DFT results

When Pd substituting for Cu (site 3 of 5) in LaCu10In (Pmmm) (1 in 20) is calculated with DFT-HSE06 (remark: doubtful: it includes the strain energy of another functional's geometry), the substitution energy is -0.99 eV.
We ran DFT-PBEsol on In$_{\mathrm{Hg}}$ in Cd$_{3}$HgS$_{3}$Se (Cm) (1 in 4) and found that its substitution energy is -0.20 eV.
We ran DFT-HSE06 on a (010) slab of SrPt$_{2}$As$_{2}$ (P2$_{1}$/c) (8.9 Å film) (remark: doubtful: the cells may differ in a second way, such as a distortion that only some of them made, so their differences needn't come from the stated change) and found that its work function is 4.00 eV.
When a (110)-cut slab of ErZn (about 7 Å thick, with Y for the outermost Er) is calculated with DFT-HSE06, the calculated band gap is 0.00 eV.
When a (0001) slab of InSn$_{3}$ (P6$_{3}$/mmc) (10.9 Å film) is calculated with DFT-PBEsol, the work function is 4.13 eV.
When a (010) slab of La$_{2}$PtCuGe$_{4}$ (Amm2) (8.7 Å film) is calculated with N12, the work function is 3.33 eV.
We ran PBEsol0 on Sb$_{\mathrm{Se}}$ (site 2 of 3) in Cd$_{5}$HgSSe$_{5}$ (R3) (1 in 20) and found that its calculated widest gap near the Fermi level is 1.376 eV, its calculated gap between filled and empty levels is 1.376 eV, its net spin moment of the cell is 1 μB and its largest spin moment on one atom is 0.388 μB.
We ran PET-OMAD-S (machine-learned potential) on neutral V$_{\mathrm{N}}$ (site 3 of 7) in HfZr$_{5}$NbN$_{7}$ (R3m) (42-atom cell, from the pure elements) and found that its formation energy is 2.09 eV.
When ordered Ta$_{0.5}$Nb$_{0.5}$Mo$_{5}$ (C2/m) is calculated with DFT-PBEsol, the formation energy is -0.07 eV/atom.
When RbScGeCl6 (P312) is calculated with DFT-PBEsol (remark: doubtful), the electron effective mass is 7.69 m_e.
When a (10-10) slab of NiCu$_{2}$Zn$_{3}$ (P-3m1) (3.5 Å film) is calculated with DFT-HSE06, the calculated band gap is 0.00 eV.
We ran DFT-PBEsol on La$_{3}$AuS$_{6}$ (P-1) and found that its volume is 24.8 Å³/atom.
We ran rVV10 on an isolated sheet of Sn$_{2}$PtS$_{6}$ (C2/m) (1 layer) and found that its cleavage energy is 0.38 J/m2.
We ran DFT-r2SCAN on neutral C$_{\mathrm{i}}$ in YNi$_{4}$Zn$_{8}$ (C2/m) (26-atom cell) and found that its largest shift of a host atom is 0.432 Å.
When BaVSn2F8 (P-1) is calculated with DFT-r2SCAN, the lattice constant a is 4.909 Å, the lattice constant b is 5.522 Å, the lattice constant c is 7.268 Å, the density is 4.907 g/cm³, the mean distance to the nearest neighbour is 2.143 Å and the shortest distance between two atoms is 2.071 Å.
We ran DFT-r2SCAN on a (10-10) slab of Sc$_{3}$RuGa$_{2}$Al$_{3}$ (P-62m) (17.2 Å film) and found that its work function is 3.64 eV.